Within r2SCAN (VASP), Cl on Se's site at the I2 stacking fault on (0001) in CdSe [P63mc] (charge +1) is found to have a Bader charge of Cl (on the site nearest the fault plane) of -0.7 e, a shortest Cl-Cd distance (on the site nearest the fault plane) of 2.827 Å, a displacement of Cl off its site (on the site nearest the fault plane) of 0.01 Å, a Bader charge of Cl (far from the fault) of -0.7 e, a shortest Cl-Cd distance (far from the fault) of 2.830 Å and a displacement of Cl off its site (far from the fault) of 0.01 Å. A Cl atom (in Cl3Si; bonded to Si; one of 3 alike) of reacted SiCl4 (split into Cl3Si (on O) and Cl (with no bond to the surface)) on am-Ta$_2$O$_5$ with a surface OH concentration of 4.7 per nm² (surface coverage 0.79 nm⁻²) was studied in r2SCAN on r2SCAN+rVV10 geometries (remark: one small patch, and a learned potential made the glass; the surface is metastable, as it has a lower form; other products may be lower), where its Bader charge of Cl (ground state) equals -0.74 e, its Bader charge of Cl (with the core hole, counting its charge) equals 0.03 e, its adsorbate's gain of Bader electrons with the core hole (which overstates the charge transfer) equals 0.10 and its range of the initial-state Cl 2p3/2 shifts over the like atoms (highest less lowest) equals 0.21 eV. an additional Cl atom in a-TiSi (single periodic cell, energetically preferred site, surrounded by Ti at 2.35, 2.39, 2.49, 2.53, 2.67 Å) was studied in r2SCAN (remark: a most stable site has a host atom moved to another place, and a lower one may have been missed; a learned potential made the glass), where its Bader charge of Cl equals -0.92 e, its rough partial volume of Cl equals 19.5 Å³ and its largest displacement of a host atom (one of Si) equals 1.58 Å. A Cl atom (bonded to Al of the surface) of reacted SiHCl3 (split into Cl2HSi (on Al) and Cl (on Al)) on bare Al(111) (coverage 0.91 per nm²) was studied in r2SCAN on r2SCAN+rVV10 geometries (remark: other products may be lower), where its Bader charge of Cl (ground state) equals -0.82 e, its Bader charge of Cl (with the core hole, counting its charge) equals -0.10 e and its adsorbate's gain of Bader electrons with the core hole (which overstates the charge transfer) equals 0.37. Within r2SCAN on r2SCAN+rVV10 geometries, a Cl atom (bonded to 2 Ga of the surface) of reacted HfCl4 (split into Cl3Hf (on Ga and O) and Cl (on Ga)) on bare β-Ga2O3(010) (coverage 0.73 per nm²) (remark: the surface is metastable, as it has a lower form; other products may be lower) is found to have a Bader charge of Cl (ground state) of -0.52 e, a Bader charge of Cl (with the core hole, counting its charge) of 0.10 e and an adsorbate's gain of Bader electrons with the core hole (which overstates the charge transfer) of 0.30. A Cl atom (bonded to P; one of 3 alike) of intact adsorbed PCl3 on bare, unpassivated (001) surface of the C54 polymorph of TiSi$_2$ (surface coverage 0.64 nm⁻²) was studied in r2SCAN on r2SCAN+rVV10 geometries (remark: the thin slab distorts; the surface is metastable, as it has a lower form; at best metastable, as a reacted form is lower), where its Bader charge of Cl (ground state) equals -0.55 e, its Bader charge of Cl (with the core hole, counting its charge) equals 0.01 e and its adsorbate's gain of Bader electrons with the core hole (which overstates the charge transfer) equals 0.79. A Cl atom (bonded to Si; accepting an H bond from O; one of 2 alike) of intact adsorbed Si2Cl6 on am-HfO$_2$ with a surface OH concentration of 6.7 per nm² (surface coverage 0.84 nm⁻²) was studied in r2SCAN on r2SCAN+rVV10 geometries (remark: one small patch, and a learned potential made the glass; at best metastable, as a reacted form is lower), where its Bader charge of Cl (ground state) equals -0.74 e, its Bader charge of Cl (with the core hole, counting its charge) equals -0.01 e, its adsorbate's gain of Bader electrons with the core hole (which overstates the charge transfer) equals 0.14 and its range of the initial-state Cl 2p3/2 shifts over the like atoms (highest less lowest) equals 0.31 eV. A Cl atom (bonded to W; Cl-W 2.36 Å) of intact adsorbed WCl5 on bare CoSi2(111), ending in a Si-Co-Si trilayer (coverage 0.91 per nm²) was studied in r2SCAN on r2SCAN+rVV10 geometries (remark: may be in another magnetic state; at best metastable, as a reacted form is lower), where its Bader charge of Cl (ground state) equals -0.53 e. A Cl atom (in ClMoO2; bonded to Mo) of reacted MoO2Cl2 (split into ClMoO2 (on O and Zr) and Cl (on Zr)) on pristine monoclinic ZrO$_2$(001) (surface coverage 0.93 nm⁻²) was studied in r2SCAN on r2SCAN+rVV10 geometries (remark: the surface is metastable, as it has a lower form; other products may be lower), where its Bader charge of Cl (ground state) equals -0.42 e, its Bader charge of Cl (with the core hole, counting its charge) equals 0.16 e and its adsorbate's gain of Bader electrons with the core hole (which overstates the charge transfer) equals 0.34. Within r2SCAN on r2SCAN+rVV10 geometries, a Cl atom (in Cl4Nb; bonded to Nb) of reacted NbCl5 (split into Cl4Nb (on Ir and O) and Cl (on Ir)) on (2×2) phase of fcc-site O on Ir(111) at 1/4 ML coverage (surface coverage 0.98 nm⁻²) (remark: other products may be lower) is found to have a Bader charge of Cl (ground state) of -0.52 e, a Bader charge of Cl (with the core hole, counting its charge) of 0.04 e and an adsorbate's gain of Bader electrons with the core hole (which overstates the charge transfer) of 0.84. A Cl atom (bonded to Mo; accepting an H bond from O) of intact adsorbed MoO2Cl2 on hydroxylated hexagonal La2O3(0001), with 10.0 OH per nm² (coverage 0.83 per nm²) was studied in r2SCAN on r2SCAN+rVV10 geometries (remark: one of several forms of this termination; the surface is metastable, as it has a lower form; partly dissociated, with a bond stretched by over 18%; a bond of the surface opens), where its Bader charge of Cl (ground state) equals -0.59 e. A Cl atom (in ClMoO2; bonded to Mo) of reacted MoO2Cl2 (split into ClMoO2 (on O and Ti) and Cl (on Ti)) on pristine (110) facet of rutile-type TiO$_2$ (surface coverage 0.87 nm⁻²) was studied in r2SCAN on r2SCAN+rVV10 geometries (remark: other products may be lower), where its Bader charge of Cl (ground state) equals -0.44 e, its Bader charge of Cl (with the core hole, counting its charge) equals 0.16 e and its adsorbate's gain of Bader electrons with the core hole (which overstates the charge transfer) equals 0.26. Within r2SCAN on r2SCAN+rVV10 geometries, a Cl atom (in Cl2Si; bonded to Si; accepting an H bond from O; Cl-Si 2.23 Å) of the adsorbed product of the step O-H* + O-SiCl3* → (O)2SiCl2* + HCl (earlier: SiCl4 binds at O-H and loses Cl as HCl) on hydroxyl-terminated α-Al$_2$O$_3$(0001) at a bridging OH coverage of 15.3 nm⁻² (surface coverage 0.73 nm⁻²) (remark: the product may have lower forms) is found to have a Bader charge of Cl (ground state) of -0.76 e, a Bader charge of Cl (with the core hole, counting its charge) of 0.01 e and an adsorbate's gain of Bader electrons with the core hole (which overstates the charge transfer) of 0.19. Within r2SCAN on r2SCAN+rVV10 geometries, a Cl atom (bonded to Si, and to In of the surface) of intact adsorbed SiMe3Cl on InP(110) (clean surface) (surface coverage 0.68 nm⁻²) is found to have a Bader charge of Cl (ground state) of -0.76 e, a Bader charge of Cl (with the core hole, counting its charge) of -0.04 e and an adsorbate's gain of Bader electrons with the core hole (which overstates the charge transfer) of 0.15. A Cl atom (in Cl3Si; bonded to Si; one of 3 alike) of the adsorbed product of the step SiCl3* → SiCl2* + Cl* (earlier: Si2Cl6 dissociates at its bond to SiCl3; SiCl3 = trichlorosilyl) on p(2×2) asymmetric-dimer reconstruction of clean Si(100) (surface coverage 0.85 nm⁻²) was studied in r2SCAN on r2SCAN+rVV10 geometries (remark: the product may have lower forms), where its Bader charge of Cl (ground state) equals -0.75 e, its Bader charge of Cl (with the core hole, counting its charge) equals -0.02 e, its adsorbate's gain of Bader electrons with the core hole (which overstates the charge transfer) equals 0.38 and its range of the initial-state Cl 2p3/2 shifts over the like atoms (highest less lowest) equals 0.14 eV. A Cl atom (in BCl2; bonded to B) of reacted BCl3 (split into BCl2 (on C and Si) and Cl (on Si)) on 4H-SiC slab with a bare (11$\bar{2}$0) face (surface coverage 0.93 nm⁻²) was studied in r2SCAN on r2SCAN+rVV10 geometries (remark: other products may be lower; less sure, as electrons probably drifted into a level that the hole pulls down), where its Bader charge of Cl (with the core hole, counting its charge) equals 0.00 e and its adsorbate's gain of Bader electrons with the core hole (which overstates the charge transfer) equals 0.36.